Relaxed structures from a DFT study of the aqueous cleavage of the Si-N bond of SiF3-N(CH3)SiH3 (a cluster model of SiCN) by water; 3 further explicit waters

They can include metastable forms and fragments. Learned potentials proposed many of the starting structures.

The reactants' complex (1 C, 3 F, 14 H, 1 N, 4 O and 2 Si atoms, singlet), relaxed in B3LYP-D4 in a continuum of water:
25
pbc="F F F"
C 1.37 2.284 -0.854
N 1.543 1.205 0.159
Si 2.77 0.015 -0.231
Si 0.518 1.206 1.476
F 0.935 0.158 2.595
F -1.024 0.956 1.154
F 0.494 2.629 2.205
O -2.374 -2.144 1.431
O -3.421 -0.618 -0.601
O -0.985 -0.578 -1.873
O 0.111 -1.765 0.329
H 0.584 2.991 -0.554
H 1.085 1.861 -1.831
H 2.305 2.852 -0.975
H 2.977 -0.874 0.93
H 2.386 -0.762 -1.433
H 4.021 0.752 -0.541
H -2.843 -1.597 0.753
H -2.492 -1.668 2.267
H -4.063 -1.077 -1.163
H -2.593 -0.563 -1.142
H -0.489 -0.986 -1.119
H -0.621 0.316 -1.961
H 0.543 -2.619 0.183
H -0.737 -1.973 0.795

The products' complex (1 C, 3 F, 14 H, 1 N, 4 O and 2 Si atoms, singlet), relaxed in B3LYP-D4 in a continuum of water:
25
pbc="F F F"
C 0.774 -2.614 -0.905
N 0.829 -1.183 -0.484
Si 2.264 -0.22 -1.081
Si -1.603 1.718 -0.887
F -1.3 2.871 -2.014
F -3.262 1.765 -1.297
F 0.047 1.671 -0.497
O -1.932 2.209 0.679
O 0.783 -0.959 2.298
O -0.496 1.383 2.853
O -1.491 0.112 -1.344
H 1.641 -3.15 -0.499
H -0.151 -3.061 -0.52
H 0.782 -2.677 -2.001
H 1.896 0.34 -2.393
H 3.352 -1.211 -1.209
H 2.583 0.794 -0.064
H 0.307 -0.116 2.514
H -2.872 2.342 0.87
H 0.273 -1.658 2.735
H 0.793 -1.133 0.568
H -0.993 1.711 2.063
H 0.142 2.083 3.057
H -2.314 -0.304 -1.639
H -0.052 -0.713 -0.803

An intermediate (1 C, 3 F, 14 H, 1 N, 4 O and 2 Si atoms, singlet), relaxed in B3LYP-D4 in a continuum of water:
25
pbc="F F F"
C -0.639 -1.411 1.166
N -0.418 -1.147 -0.278
Si 0.109 -2.505 -1.26
Si -1.217 0.187 -1.078
F -0.718 -0.431 -2.603
F -2.78 0.041 -1.557
F -1.757 0.892 0.381
O 1.252 2.437 0.358
O 2.218 0.061 0.389
O -0.442 1.655 -1.429
O -0.454 2.385 2.267
H -0.036 -2.272 1.487
H -1.694 -1.634 1.392
H -0.336 -0.548 1.775
H 1.253 -2.171 -2.141
H 0.581 -3.539 -0.301
H -0.968 -3.127 -2.072
H 0.67 2.485 1.204
H 1.763 1.548 0.418
H 2.876 -0.1 -0.306
H 1.397 -0.388 0.078
H 0.579 2.253 -0.388
H -0.017 1.669 -2.3
H -0.179 1.872 3.043
H -1.043 1.789 1.755

An intermediate (1 C, 3 F, 14 H, 1 N, 4 O and 2 Si atoms, singlet), relaxed in B3LYP-D4 in a continuum of water:
25
pbc="F F F"
C 0.689 -1.435 -1.978
N 0.358 -0.027 -1.677
Si 1.325 1.228 -2.409
Si -0.928 0.397 -0.616
F -1.306 -1.2 -0.189
F -2.464 0.6 -1.153
F -0.633 2.054 -0.849
O -0.537 -0.967 2.951
O -0.163 -3.145 1.385
O 0.08 2.962 2.019
O -0.711 0.707 1.08
H -0.181 -1.981 -2.374
H 1.483 -1.484 -2.735
H 1.048 -1.972 -1.085
H 0.566 2.121 -3.322
H 2.353 0.535 -3.229
H 2.047 2.077 -1.427
H -0.367 -1.843 2.514
H -1.369 -1.075 3.44
H 0.763 -3.344 1.175
H -0.475 -2.586 0.646
H -0.126 3.044 2.965
H -0.353 3.724 1.601
H -0.415 1.621 1.428
H -0.683 -0.011 1.839

An intermediate (1 C, 3 F, 14 H, 1 N, 4 O and 2 Si atoms, singlet), relaxed in B3LYP-D4 in a continuum of water:
25
pbc="F F F"
C 2.894 1.12 1.273
N 1.577 0.533 0.867
Si 0.316 0.663 2.177
Si 0.913 1.157 -0.9
F 0.4 1.709 -2.39
F 2.241 0.474 -1.55
F 1.097 2.677 -0.347
O -2.508 0.142 -2.225
O -0.629 -2.486 -0.202
O -0.43 0.27 -0.587
O -2.977 -2.493 -1.645
H 3.596 1.061 0.433
H 3.306 0.571 2.13
H 2.756 2.173 1.552
H -0.475 1.885 1.944
H 1.061 0.771 3.451
H -0.504 -0.561 2.163
H -2.798 -0.788 -2.04
H -3.245 0.704 -1.942
H -0.736 -2.658 0.746
H 1.739 -0.472 0.719
H -1.195 0.302 -1.234
H -0.487 -1.515 -0.265
H -3.733 -2.651 -1.058
H -2.179 -2.586 -1.069
